Calculated properties

| formula | space group | theory | remark | formation energy per atom [eV atom⁻¹] |
|---|---|---|---|---|
| WTi8 | I4/mmm, no. 139 | rev-vdW-DF2 | doubtful: it includes the strain energy of another functional's geometry | 0.07 |